DFT results

Task: estimate the WC result for Mo5W3N8 (space group P-3m1) (-3% equibiaxial strain in (0001)).
Answer: D(E) averaged from about 0.4 eV below to about 0.4 eV above EF 0.383 states/eV per atom

Task: estimate the PBE result for lead zirconate titanate 50/50 (Pb2ZrTiO6) (space group Pmm2).
Answer: calculated smallest direct gap 2.327 eV

Task: estimate the r2SCAN result for Hf2BiNaO6 (space group R3).
Answer: mean atomic volume 13.4 Å³/atom

Task: estimate the PBE+D3 result for Al3GaIn2N6 (space group Cm) (shear strain of +1.5% between the [100] and [010] directions) (remark: doubtful).
Answer: directional harmonic mean hole mass ⟨1/mh*⟩⁻¹ 1.127 m₀